First-principles data

Crystal  Space group  Case  Method  Result
FeGeSi  Cmce  wavelength: 940, thickness: 600, diameter: 5, bias: 1.2, gap: own, bands: semilocal  a photodiode's simulation (drift-diffusion, with r²SCAN's gap and AMSET on r²SCAN's bands)  photodetector bandwidth 63.35 GHz; QE at 940 nm 100 %; bandwidth × quantum efficiency 63.35 GHz; saturation current density J_sat 21144.0 A/cm²
In3Al2BiSb4  No. 160  wavelength: 980, thickness: 1000, diameter: 20, bias: 1, gap: HSE06, bands: hse06  a photodiode's simulation (drift-diffusion, with HSE06's gap and carriers and r²SCAN's spectrum)  photodetector bandwidth 44.62 GHz; QE at 980 nm 94 %; bandwidth × quantum efficiency 41.74 GHz; saturation current density J_sat 3675.4 A/cm²